Calculated properties

Q: What does DD-PBE0 on HSE06 geometries give for Ag on Hf's site in monoclinic HfO2 (P21/c) (charge 0, spin 1/2, about C1 symmetry, nucleus: Hf with 7 O at 2.04 to 2.26 Å, 2.1 Å from the atom with the most spin) (remark: the isotropic part lacks core polarization)?
A: The ¹⁷⁷Hf Fermi contact hyperfine interaction is -19.0 MHz and the ¹⁷⁷Hf anisotropic hyperfine parameter b (A∥ = a + 2b) is -0.80 MHz.

Q: What does PBEsol on HSE06 geometries give for the Sc_Hf-F_O complex in Hf1 O4 Zr1 (No. 7) (polar orthorhombic phase, Hf and Zr in alternate (001) planes, charge -1, spin 1/2, on the O site with 2 Hf and 1 Zr at a mean 2.11 Å, about C1 symmetry, nucleus: Hf with 7 O at 2.06 to 2.32 Å, 3.26 Å from the atom with the most spin) (remark: hardly checked against measurements for such a metal; the isotropic part lacks core polarization)?
A: The ¹⁷⁷Hf Fermi contact hyperfine interaction is -4.50 MHz and the ¹⁷⁷Hf anisotropic hyperfine parameter b (A∥ = a + 2b) is 2.56 MHz.